Computed values

r2SCAN+rVV10 predicts that zinc telluride (ZnTe₅) in #65 has a Zn 3d contribution to N(EF) in states per eV per Zn atom of 0.021, a Te 5s contribution to N(EF) in states per eV per Te atom of 0.013 and a Te 5p contribution to N(EF) in states per eV per Te atom of 0.41.